With MS-B86bl, we obtain for iron indium selenide [I$\bar{4}$2m] (remark: doubtful: it includes the strain energy of another functional's geometry) an E$_{f}$ of -0.41 eV atom⁻¹. With SevenNet-0 (machine-learned potential), we obtain for PuI3 [Cmcm] (remark: doubtful: it includes the strain energy of another functional's geometry) an E$_{f}$ of -1.33 eV atom⁻¹. In the lab, it shows a formation enthalpy of -579.2 kJ/mol (298 K). With r2SCAN meta-GGA, we obtain for the (001) surface of LaCrF6 [Fm-3m] (12.6 Å film) a γ$_{surf}$ of 0.57 J/m². With HSE06 hybrid DFT, we obtain for CoCu$_{3}$ [C2/m] a DOS within ~0.2 eV of E$_{F}$ of 0.275 states/eV per atom, a DOS spin polarization near E$_{F}$ of -25.33 % and a largest atomic spin magnetic moment of 2.179 μB. With PBEsol+SOC, we obtain for the TaV$_{2}$N(001) surface [C2/m] (5.6 Å film) a magnetic moment per atom of 0.33 Bohr magnetons per atom. With DFT-LDA, we obtain for a neutral tellurium-site vacancy (VTe) in a sheet of ZrSeTe (36-atom cell, from the pure elements) (remark: doubtful: it includes the strain energy of another functional's geometry) an E$_{form}$ of 1.99 eV. With DFT (PBEsol), we obtain for BaMg$_{4}$Ge$_{2}$Si [P4/mmm] a DOS within ~0.4 eV of E$_{F}$ of 0.198 states/eV per atom. Calculations on cotunnite-type manganese(II) fluoride with PBEsol+DMFT (remark: not the ground state) yield a calculated band gap of 6.43 eV. In experiments on MnF2 (rutile, P42/mnm), the band gap is 9.0 eV. Calculations on FrLiHgS$_{2}$ [I$\bar{4}$m2] with TM yield a calculated widest DOS gap near the Fermi level E$_{F}$ of 1.300 eV and a calculated occupied-unoccupied gap of 1.300 eV. Calculations on Mo substituting for Ta (site 3 of 3) in Ta6TiC7 [R-3m] (5.56% Mo) with DFT (PBEsol) yield a DOS within ~0.4 eV of E$_{F}$ of 0.319 states/eV per atom. Calculations on MgPt$_{5}$Pd$_{2}$ [I4/mmm] with EAM (force field) yield an incompressibility of 235 GPa. With DFT (PBEsol), we obtain for a lead-on-tin substitution (PbSn) in Nb$_{6}$FeSn$_{2}$ [P31m] (1 in 6) a DOS within ~0.4 eV of E$_{F}$ of 0.811 states/eV per atom.